ωB97M-V//ωB97X-D3(BJ) predicts that the gas-phase electron-impact dissociative ionization RuH₂Cl₂ + e⁻ → Cl⁺ + RuH₂Cl + 2e⁻ (remark: not checked against measurements; a species has a lower, rearranged form) has a thermochemical threshold energy at 0 K of 16.60 eV.
PBE0-D3(BJ) gives the gas-phase reaction SiH3F → SiH2 + HF (remark: not checked against measurements; the saddle lies below the separated products) an activation enthalpy at 298 K (one step) of 350.3 kJ/mol and an activation entropy at 298 K and 1 bar (one step) of 15 J/(mol K).
RPBE-D3//r²SCAN+rVV10 predicts that SiCl4 adsorbed on fluorinated bixbyite In2O3(111), with 3.4 bridging F per nm² (coverage 0.56 per nm², reacted: split into SiCl3 (on In and O) and Cl (on In), 1 Si-Cl bond opened) (remark: not checked against measurements; other products may be lower) has a reactive adsorption energy from the gas (negative if exothermic) of -1.08 eV.
LAK on r²SCAN geometries predicts that a Ga atom (bonded to 5 O; to 4 O without the defect; 2.53 Å from the defect) at interstitial H (charge +1; as a hydroxyl; nearest metals Ga at 2.5 Å, Zn at 2.5 Å, Zn at 2.7 Å, Ga at 2.7 Å and Ga at 2.8 Å) in amorphous InGaZnO4 (remark: such values missed their lab check; a learned potential made the glass; includes a lasting rearrangement of the glass) has a quadrupole coupling C_Q of ⁷¹Ga of -19.8 MHz.
LAK on r²SCAN geometries predicts that an O atom (bonded to 3 In and 1 Ga; to 2 In, 1 Ga and 1 Zn without the defect; 2.73 Å from the defect) at interstitial H (charge -1; as H on metal; nearest metals Zn at 1.7 Å, Zn at 1.8 Å, In at 2.6 Å, In at 2.9 Å and Ga at 3.0 Å) in amorphous In-Ga-Zn-O (In:Ga:Zn = 5:1:6) (remark: such values missed their lab check; a learned potential made the glass; usually not the lowest form at this charge; the sign means little, as η is near 1) has a quadrupole coupling C_Q of ¹⁷O of 1.62 MHz.
DFT (LDA) gives the antipolar Pbca phase of Hf₀.₅Zr₀.₅O₂ with Sc and Ta substituted on 12.5% and 12.5% of the cation sites, respectively (stress-free, one quasi-random Hf12Zr12Sc4Ta4O64 cell) (remark: not checked against measurements) a shortest edge of the pseudocubic cell of 4.938 Å, a middle edge of the pseudocubic cell of 4.994 Å and a longest edge of the pseudocubic cell of 5.167 Å.
DFT (r2SCAN) predicts that an oxygen divacancy (V_O–V_O) in monoclinic Ga₂O₃ (on the O site with 3 Ga neighbours at a mean 1.87 Å and the O site with 3 Ga neighbours at a mean 1.87 Å, net spin 1 μB at charge +1 and 0 μB at charge 0, in a metastable form at charge +1) (remark: one charge is never the lowest (negative U); such barriers missed their lab check, and real ones can be far lower) has a classical capture barrier from the configuration-coordinate curves (electron capture at charge +1) of 0.09 eV and a Marcus capture barrier (electron capture at charge +1) of 0.16 eV.
DFT (r2SCAN) predicts that Si migration by the interstitial mechanism in wurtzite AlN in P63mc (path: the lowest for long-range travel within one plane, charge 0) (remark: not checked against measurements) has a migration barrier of 0.66 eV.